We ran hybrid DFT (HSE06) on a neutral Nb-on-Ta antisite in TaNbSn [I4mm] (27-atom cell, from the pure elements) (remark: doubtful: it includes the strain energy of another functional's geometry) and found that its E_form is -0.22 eV.
When a neutral Pb vacancy defect (next to 5 Se and 1 Te) in Pb₅CdSe₃Te₃ [P1] (24-atom cell, μi = μi(pure element)) is calculated with DFT (r2SCAN), the E_form is 2.25 eV.
When a neutral Zr-on-Cu antisite defect in CsCuZrSe₃ [Cmcm] (36-atom cell, μi = μi(pure element)) is calculated with MACE-MPA-0 (machine-learned potential), the E_form is -0.98 eV.
We ran DFT (r2SCAN) on a neutral Te-on-Se antisite (next to 1 Pd, 2 Pt and 1 Te) in PtPdTe2Se2 [Pc] (24-atom cell, from the pure elements) and found that its E_form is 0.02 eV.
When a neutral Bi vacancy defect (site 2 of 2) in Ca₃BiO₆ [R-3] (40-atom cell, μi = μi(pure element)) is calculated with r2SCAN+rVV10 (remark: doubtful: it includes the strain energy of another functional's geometry), the E_form is 4.46 eV.
When a neutral Ti vacancy (6-fold site) in Ti4C3Bi [R-3m] (32-atom cell, from the pure elements) is calculated with hybrid DFT (HSE06) (remark: doubtful: it includes the strain energy of another functional's geometry), the E_form is 6.88 eV.
We ran hybrid DFT (HSE06) on a neutral C vacancy defect (next to 1 Hf and 5 Nb) in HfNb₅C₄ [P-1] (30-atom cell, μi = μi(pure element)) (remark: doubtful: it includes the strain energy of another functional's geometry) and found that its E_form is 2.96 eV.
We ran PET-OMat-S (machine-learned potential) on a neutral La vacancy defect (next to 1 Ge, 3 Se and 2 Si) in La₆SiGe₂Se₃ [C2/m] (36-atom cell, μi = μi(pure element)) and found that its E_form is 4.63 eV.
When a neutral Ba interstitial in BaCrSeO₆ [C2] (27-atom cell, μi = μi(pure element)) is calculated with DFT-PBEsol, the E_form is -1.41 eV.
When a neutral vanadium vacancy defect in Na₂NiVF₇ [Imma] (44-atom cell, μi = μi(pure element)) is calculated with DFT (r2SCAN) (remark: not the ground state; doubtful: two programs disagree under PBEsol), the E_form is 8.96 eV.
We ran r2SCAN+rVV10 on a neutral Zr vacancy (next to 6 S) in Zr2Pt3S5Se5 [P3m1] (45-atom cell, from the pure elements) and found that its E_form is 9.55 eV.
When a neutral Sb-on-Ni antisite defect (site 1 of 3) in Ni₆Sb [P4/mmm] (28-atom supercell, Sb-rich conditions) is calculated with MACE-MPA-0 (machine-learned potential), the E_form is -0.12 eV.